DFT results

[r2SCAN+rVV10 with HSE06 band edges] tetragonal PbTiO3(210)/cubic GeTe(100) junction: valence band offset of PbTiO3 with respect to GeTe = -2.51 eV, conduction band offset of PbTiO3 with respect to GeTe = 0.0615 eV
[r2SCAN+rVV10 with HSE06 band edges] I-42d ZnSnAs2(101) on C2/m AlWO4(20-1): valence band offset of ZnSnAs2 with respect to AlWO4 = 1.76 eV, conduction band offset of ZnSnAs2 with respect to AlWO4 = 0.0706 eV
[r2SCAN+rVV10 with HSE06 band edges] rhombohedral KErS2(0001)/orthorhombic AgCd2GaS4(010) junction (remark: 4f levels left out): valence band offset of KErS2 with respect to AgCd2GaS4 = 1.98 eV, conduction band offset of KErS2 with respect to AgCd2GaS4 = 2.96 eV
[r2SCAN+rVV10 with HSE06 band edges] P-3m1 La2O2S(0001) on Fm-3m Rb2SnCl6(111): valence band offset of La2O2S with respect to Rb2SnCl6 = 2.71 eV, conduction band offset of La2O2S with respect to Rb2SnCl6 = 3.01 eV
[r2SCAN+rVV10 with HSE06 band edges] tetragonal AgInS2(101)/tetragonal PbF4(001) junction: valence band offset of AgInS2 with respect to PbF4 = 3.21 eV, conduction band offset of AgInS2 with respect to PbF4 = 0.912 eV
[r2SCAN+rVV10 with HSE06 band edges] orthorhombic YF3(010)/cubic Cs2GeF6(110) junction: valence band offset of YF3 with respect to Cs2GeF6 = 0.577 eV, conduction band offset of YF3 with respect to Cs2GeF6 = 2.10 eV
[r2SCAN+rVV10 with HSE06 band edges] cubic C(110)/cubic NbFeSb(110) junction, lattice match 2: valence band offset of C with respect to NbFeSb = -0.209 eV, conduction band offset of C with respect to NbFeSb = 3.84 eV
[r2SCAN+rVV10 with HSE06 band edges] orthorhombic TaVO5(101)/tetragonal SnO2(101) junction, lattice match 2: valence band offset of TaVO5 with respect to SnO2 = -0.195 eV, conduction band offset of TaVO5 with respect to SnO2 = 0.449 eV
[r2SCAN+rVV10 with HSE06 band edges] tetragonal Si3Ge(110) [diamond structure (100)]/tetragonal NdOCl(001) junction (remark: 4f levels left out): valence band offset of Si3Ge with respect to NdOCl = 2.49 eV, conduction band offset of Si3Ge with respect to NdOCl = -2.62 eV
[r2SCAN+rVV10 with HSE06 band edges] trigonal ZrSe2(0001)/tetragonal Sr4As2O(001) junction: valence band offset of ZrSe2 with respect to Sr4As2O = -0.653 eV, conduction band offset of ZrSe2 with respect to Sr4As2O = -1.56 eV
[r2SCAN+rVV10 with HSE06 band edges] tetragonal GeO2(110)/cubic CrN(100) junction: valence band offset of GeO2 with respect to CrN = -2.72 eV, conduction band offset of GeO2 with respect to CrN = -0.584 eV
[r2SCAN+rVV10 with HSE06 band edges] orthorhombic CaSc2O4(101)/orthorhombic AlGaN2(010) [wurtzite (10-10)] junction: valence band offset of CaSc2O4 with respect to AlGaN2 = -1.72 eV, conduction band offset of CaSc2O4 with respect to AlGaN2 = -0.909 eV